When a short-circuited Mo(110)/Hf0.5Zr0.5O2(001)/Mo(110) capacitor with a polar Pca2_1 film (8 cation planes thick, ordered alloy, bcc Mo strained to fit the film, abrupt single-domain model, polarization counted from cubic fluorite, with 1/2 F added for each outermost cation at its top interface, at the bottom electrode) is calculated with PBEsol on r2SCAN+rVV10 geometries (remark: the same calculation in r2SCAN+rVV10 missed its lab check; includes any change in the interface's bonding), the change in electron barrier height on polarisation reversal (pointing away from the electrode minus towards it) is -0.02 eV.
We ran PBEsol on r2SCAN+rVV10 geometries on a short-circuited W(110)/Hf0.5Zr0.5O2(001)/W(110) capacitor with a polar Pca2_1 film (8 cation planes thick, ordered alloy, bcc W strained to fit the film, abrupt single-domain model, polarization counted from cubic fluorite, with Mo in place of all the outermost cations and 1 O added for each outermost cation at its top interface, at the top electrode) (remark: the same calculation in r2SCAN+rVV10 missed its lab check; sensitive to spin; includes any change in the interface's bonding) and found that its change in electron barrier height on polarisation reversal (pointing away from the electrode minus towards it) is 0.03 eV.
When a short-circuited Pt(111)/Hf0.5Zr0.5O2(001)/Pt(111) capacitor with a polar Pca2_1 film (single-domain ordered-alloy film of 8 cation layers, abrupt interfaces, fcc-Pt coherently strained to the film, cubic fluorite as the polarization reference) is calculated with PBEsol on r2SCAN+rVV10 geometries (remark: the same calculation in r2SCAN+rVV10 missed its lab check; the electrode is strained by up to 5.7%; an electrode reconstructed; includes any change in the interface's bonding), the change in electron barrier height on polarisation reversal (pointing away from the electrode minus towards it) is -0.39 eV.
When the Au(111)/Pca2_1-ZrO2(111)/Au(111) junction in short circuit (6-cation-layer monodomain film, abrupt interfaces, face-centered cubic gold strained to match, cubic fluorite as the polarization reference) is calculated with RPBE on r2SCAN+rVV10 geometries (remark: the same calculation in r2SCAN+rVV10 missed its lab check; the electrode is strained by up to 6.8%; an electrode reconstructed; includes any change in the interface's bonding), the change in electron barrier height on polarisation reversal (pointing away from the electrode minus towards it) is 0.29 eV.
We ran RPBE on r2SCAN+rVV10 geometries on a wurtzite-type ZnO(0001) capacitor with N-terminated HfN(111) electrodes at zero bias (MFM stack with abrupt interfaces, single-domain FE of 8 cation layers, rock-salt-phase HfN strained to the FE lattice) (remark: the same calculation in r2SCAN+rVV10 missed its lab check; an electrode reconstructed; sensitive to the k-mesh; carriers spilled into the film in r2SCAN+rVV10, so barriers and fields reflect a pinned band edge, not the interface; includes any change in the interface's bonding) and found that its change in electron barrier height on polarisation reversal (pointing away from the electrode minus towards it) is -0.87 eV.
We ran r2SCAN+rVV10 on a short-circuited Al(111)/ZrO2(001)/Al(111) capacitor with a polar Pca2_1 film (8-cation-layer monodomain film, abrupt interfaces, face-centered cubic aluminum strained to match, cubic fluorite as the polarization reference) (remark: this method missed its lab check; the electrode is strained by up to 6.5%; includes any change in the interface's bonding) and found that its change in electron barrier height on polarisation reversal (pointing away from the electrode minus towards it) is -0.23 eV and its effective screening length of the electrodes is -0.017 Å.
We ran RPBE on r2SCAN+rVV10 geometries on the short-circuited MoSi2/o-HfO2/MoSi2 heterostructure (polar Pca2_1 phase, Si-terminated electrodes, all layers (001)-oriented) (8 cation planes thick, tetragonal MoSi2 strained to fit the film, abrupt single-domain model, polarization counted from cubic fluorite) (remark: the same calculation in r2SCAN+rVV10 missed its lab check; includes any change in the interface's bonding) and found that its change in electron barrier height on polarisation reversal (pointing away from the electrode minus towards it) is -0.93 eV.
When a short-circuited Mo(110)/wurtzite Al0.67Sc0.33N(0001)/Mo(110) capacitor (8 cation planes thick, ordered alloy with zigzag chains of the rarer cation, bcc Mo strained to fit the film, abrupt single-domain model, with 1/3 N removed and 1/3 O added for each outermost cation at its top interface, at the bottom electrode) is calculated with TASK on r2SCAN+rVV10 geometries (remark: the same calculation in r2SCAN+rVV10 missed its lab check; includes any change in the interface's bonding), the change in electron barrier height on polarisation reversal (pointing away from the electrode minus towards it) is -0.44 eV.
We ran LDA on r2SCAN+rVV10 geometries on a shorted metal-ferroelectric-metal structure of Pca2_1 Hf0.5Zr0.5O2(001) with Ta-terminated TaN(111) as top and bottom electrodes (8 cation planes thick, ordered alloy, rock-salt TaN strained to fit the film, abrupt single-domain model, polarization counted from cubic fluorite, with 1/2 O added for each outermost cation at its top interface, at the bottom electrode) (remark: the same calculation in r2SCAN+rVV10 missed its lab check; an electrode reconstructed; includes any change in the interface's bonding) and found that its change in electron barrier height on polarisation reversal (pointing away from the electrode minus towards it) is -0.70 eV.
We ran PBEsol with a finer k-mesh on r2SCAN+rVV10 geometries on a short-circuited Pt(111)/wurtzite AlN(0001)/Pt(111) capacitor (8 cation planes thick, fcc Pt strained to fit the film, abrupt single-domain model, with 2/3 N added for each outermost cation at its top interface, at the top electrode) (remark: the same calculation in r2SCAN+rVV10 missed its lab check; an electrode reconstructed; includes any change in the interface's bonding) and found that its change in electron barrier height on polarisation reversal (pointing away from the electrode minus towards it) is 0.52 eV.
When the Rh(111)/Pca2_1-Hf0.5Zr0.5O2(111)/Rh(111) junction in short circuit (6 cation planes thick, ordered alloy, fcc Rh strained to fit the film, abrupt single-domain model, polarization counted from cubic fluorite, with 1/2 O removed and 1/2 N added for each outermost cation at its top interface, at the top electrode) is calculated with PBEsol with a finer k-mesh on r2SCAN+rVV10 geometries (remark: the same calculation in r2SCAN+rVV10 missed its lab check; includes any change in the interface's bonding), the change in electron barrier height on polarisation reversal (pointing away from the electrode minus towards it) is 0.12 eV.
We ran LDA on r2SCAN+rVV10 geometries on a shorted metal-ferroelectric-metal structure of Pca2_1 HfO2(001) with W-terminated WN(0001) as top and bottom electrodes (8 cation monolayers, single-domain state, abrupt contacts to NiAs-type WN strained onto the film, P defined relative to centrosymmetric cubic fluorite) (remark: the same calculation in r2SCAN+rVV10 missed its lab check; the electrode is strained by up to 6.7%; includes any change in the interface's bonding) and found that its change in electron barrier height on polarisation reversal (pointing away from the electrode minus towards it) is -0.48 eV.
We ran RPBE on r2SCAN+rVV10 geometries on a shorted capacitor of wurtzite Al0.86B0.14N (0001) between N-ended MoN(0001) electrodes (8 cation planes thick, ordered alloy with zigzag chains of the rarer cation, NiAs-type MoN strained to fit the film, abrupt single-domain model) (remark: the same calculation in r2SCAN+rVV10 missed its lab check; the electrode is strained by up to 6.4%; an electrode reconstructed; sensitive to spin; includes any change in the interface's bonding) and found that its change in electron barrier height on polarisation reversal (pointing away from the electrode minus towards it) is 1.39 eV.
When a short-circuited Co(0001)/ZrO2(111)/Co(0001) capacitor with a polar Pca2_1 film (t = 6 cation layers, hcp Co strained to film, monodomain, abrupt interfaces, P = 0 for cubic fluorite) is calculated with RPBE on r2SCAN+rVV10 geometries (remark: the same calculation in r2SCAN+rVV10 missed its lab check; an electrode reconstructed; includes any change in the interface's bonding), the change in electron barrier height on polarisation reversal (pointing away from the electrode minus towards it) is -0.04 eV.
We ran r2SCAN+rVV10 on a shorted metal-ferroelectric-metal structure of Pca2_1 HfO2(001) with Ti-terminated TiN(111) as top and bottom electrodes (8 cation planes thick, rock-salt TiN strained to fit the film, abrupt single-domain model, polarization counted from cubic fluorite, with 1 O removed for each outermost cation at its top interface, at the top electrode) (remark: this method missed its lab check; electrons in the film probably pin an interface's barrier; includes any change in the interface's bonding) and found that its change in electron barrier height on polarisation reversal (pointing away from the electrode minus towards it) is 1.06 eV.
When a short-circuited Ru(0001)/Hf0.5Zr0.5O2(111)/Ru(0001) capacitor with a polar Pca2_1 film (6 cation planes thick, ordered alloy, hcp Ru strained to fit the film, abrupt single-domain model, polarization counted from cubic fluorite, with Pt in place of the metal of the electrode's first plane at its top interface, at the bottom electrode) is calculated with TASK on r2SCAN+rVV10 geometries (remark: the same calculation in r2SCAN+rVV10 missed its lab check; includes any change in the interface's bonding), the change in electron barrier height on polarisation reversal (pointing away from the electrode minus towards it) is -0.25 eV.
We ran spin-polarized r2SCAN+rVV10 on geometries relaxed without spin on a shorted metal-ferroelectric-metal structure of Pca2_1 Hf0.5Zr0.5O2(001) with O-terminated IrO2(100) as top and bottom electrodes (8 cation planes thick, ordered alloy, rutile IrO2 strained to fit the film, abrupt single-domain model, polarization counted from cubic fluorite, with 1/2 N added for each outermost cation at its top interface, at the bottom electrode) (remark: the same calculation in r2SCAN+rVV10 missed its lab check; an electrode reconstructed; includes any change in the interface's bonding) and found that its change in electron barrier height on polarisation reversal (pointing away from the electrode minus towards it) is 1.91 eV.
When a shorted capacitor of wurtzite Al0.67Sc0.33N (0001) between W(110) electrodes (8 cation planes thick, ordered alloy with zigzag chains of the rarer cation, bcc W strained to fit the film, abrupt single-domain model, with 2/3 N added for each outermost cation at its top interface, at the top electrode) is calculated with LDA on r2SCAN+rVV10 geometries (remark: the same calculation in r2SCAN+rVV10 missed its lab check; an electrode reconstructed; includes any change in the interface's bonding), the change in electron barrier height on polarisation reversal (pointing away from the electrode minus towards it) is -0.10 eV.
We ran LDA on r2SCAN+rVV10 geometries on a shorted metal-ferroelectric-metal structure of Pca2_1 ZrO2(001) with Ti-terminated TiN(111) as top and bottom electrodes (8 cation planes thick, rock-salt TiN strained to fit the film, abrupt single-domain model, polarization counted from cubic fluorite, with 1/2 O removed and 1/2 N added for each outermost cation at its top interface, at the top electrode) (remark: the same calculation in r2SCAN+rVV10 missed its lab check; a band edge is near the Fermi level in r2SCAN+rVV10, so carriers may spill into the film; electrons in the film probably pin an interface's barrier; includes any change in the interface's bonding) and found that its change in electron barrier height on polarisation reversal (pointing away from the electrode minus towards it) is 0.60 eV.
We ran PBEsol with a finer k-mesh on r2SCAN+rVV10 geometries on a slab of hexagonal wurtzite Al0.86B0.14N(0001) in contact on both sides with the W-terminated surface of short-circuited WN(0001) electrodes (8-cation-plane film, minority cations ordered in zigzag chains, NiAs-prototype WN strained to the film's in-plane lattice, single domain) (remark: the same calculation in r2SCAN+rVV10 missed its lab check; the electrode is strained by up to 5.5%; an interface reacted; includes any change in the interface's bonding) and found that its change in electron barrier height on polarisation reversal (pointing away from the electrode minus towards it) is -0.28 eV.